First-principles data

K6CSe (P-6m2) by DFT-PBEsol → V/N 34 A^3/atom
ZrSnSe4 (Imma, No. 74), (100) biaxial strain, ε_∥ = +2%, ε_⊥ = 0 by MACE-MPA-0 (machine-learned potential) → elastic strain energy 3.965 meV atom⁻¹, half-trace of the in-plane stress tensor (compression negative) 1.075 GPa
one-dimensional long-period superstructure PdCu3 (P4/mmm, No. 123) by WC → DOS within ~0.4 eV of E_F 0.303 states/eV per atom
rock-salt SnTe (Fm-3m) by DFT-PBEsol (remark: without LO-TO splitting) → highest phonon wavenumber at q = 0 (without LO–TO splitting) 30 1/cm; vs experiment: zone-centre TO phonon = 3.2 meV (rock salt, 4 K)
ordered Hf0.25Zr0.75N (Cmmm, No. 65), (010) biaxial strain, ε_∥ = +1.6%, ε_⊥ = 0 by DFT-PBE → DOS within ~0.2 eV of E_F 0.353 states/eV per atom, elastic strain energy 11.57 meV atom⁻¹, half-trace of the in-plane stress tensor (compression negative) 9.392 GPa
CsLaAl2Ge2 (Pmm2, No. 25) by DFT-r2SCAN (remark: doubtful: it includes the strain energy of another functional's geometry) → formation enthalpy -0.3 eV atom⁻¹
Ca3Ag2 (P4/mbm, No. 127) by SevenNet-l3i5 (machine-learned potential) → G_H 12.36 GPa, Young's modulus E in the Hill approximation 32.93 GPa, elastic stiffness constant C11 47.74 GPa, elastic stiffness constant C12 25.15 GPa, elastic stiffness constant C13 28.28 GPa, elastic stiffness constant C33 37.37 GPa
ordered Mg0.5Cd0.5Te (P3m1, No. 156), uniaxially strained by +3% along [11-20], zero transverse strain by PBE0@PBE → theoretical lowest direct bandgap 2.755 eV